Computed values

Q: What does r²SCAN ΔSCF on r²SCAN+rVV10 geometries give for a C atom (in C9H24HfN3; bonded to 3 H and N; one of 3 alike) of the adsorbed product of the step Hf(NEtMe)4 → Hf(NEtMe)3* + NEtMe* on bare α-quartz SiO2(0001), closed by siloxane bridges (coverage 0.70 per nm²) (remark: its lab check passed, but had no case like this; the product may have lower forms)?
A: The core-level C 1s binding energy (from the vacuum level of the adsorbate-free surface, calibrated to one measured line) is 291.09 eV.

Task: estimate the r²SCAN ΔSCF on r²SCAN+rVV10 geometries result for a C atom (in C2H5Zn; bonded to 2 H, C and Zn) of reacted ZnEt2 (split into C2H5Zn (on O) and C2H5 (on Al)) on clean surface of Al2O3 in the amorphous phase (surface coverage 0.90 nm⁻²) (remark: its lab check passed, but had no case like this; one small patch, and a learned potential made the glass; other products may be lower).
Answer: core-level C 1s binding energy (from the vacuum level of the adsorbate-free surface, calibrated to one measured line) 289.33 eV

Q: What does PBEsol ΔSCF on r²SCAN+rVV10 geometries give for a C atom (bonded to 2 H and 2 C; one of 2 alike) of intact adsorbed Ru(EtCp)2 on a-HfO2 (6.7 F/nm²) (surface coverage 0.84 nm⁻²) (remark: its lab check passed, but had no case like this; one small patch, and a learned potential made the glass; the surface is metastable, as it has a lower form)?
A: The core-level C 1s binding energy (from the vacuum level of the adsorbate-free surface, calibrated to one measured line) is 290.19 eV.